DFT results

BeOs2Si, (110) film, about 8 Å thick (on the ordered crystal's own axes), with V for the outermost Be by DFT-PBEsol -> E_vac − EF 4.9 eV
GeSb₂Se₄ (R3m) by DFT (LDA) (remark: without LO-TO splitting) -> highest-frequency Γ mode without LO–TO splitting 213 1/cm
BiCsO₃ (Pm3̄m) by PBE+D3(BJ) -> DOS within ~0.4 eV of EF 0.572 states/eV per atom
Ag₂Th (112̄0) surface (P6/mmm), 4.8 Å film by PET-MAD-S 1.6 (machine-learned potential) -> surface energy σ 1.2 J/m^2